DFT results

Q: What does harmonic transition-state theory on RPBE//rev-vdW-DF2 give for CH3CO* dissociation to CH3C* + O* at the (10-15) surface of ruthenium?
A: The log10 of the forward rate constant in s⁻¹ (200 °C) is 4.7, the log10 of the forward rate constant in s⁻¹ (300 °C) is 6.1, the log10 of the forward rate constant in s⁻¹ (400 °C) is 7.1 and the log10 of the backward rate constant in s⁻¹ (300 °C, per site at unit coverages) is -1.6.

Task: estimate the harmonic transition-state theory on r2SCAN+rVV10//rev-vdW-DF2 result for the reaction SiHOC(CH3)(CHC(CH3)(O))* → SiOC(CH3)(CHC(CH3)(O))* + H* on Mo(321) (remark: the same calculation in rev-vdW-DF2 missed its lab check on barriers).
Answer: log10 of the forward rate constant in s⁻¹ (200 °C) 13.0, log10 of the forward rate constant in s⁻¹ (300 °C) 13.1, log10 of the forward rate constant in s⁻¹ (400 °C) 13.1 and log10 of the backward rate constant in s⁻¹ (300 °C, per site at unit coverages) 7.9

Task: estimate the harmonic transition-state theory on RPBE//rev-vdW-DF2 result for the reaction CHCHCHCHCH* + O* → CHCHCHCHC* + OH* on Rh(111).
Answer: log10 of the forward rate constant in s⁻¹ (200 °C, per site at unit coverages) 0.3, log10 of the forward rate constant in s⁻¹ (300 °C, per site at unit coverages) 2.6, log10 of the forward rate constant in s⁻¹ (400 °C, per site at unit coverages) 4.2 and log10 of the backward rate constant in s⁻¹ (300 °C, per site at unit coverages) 2.9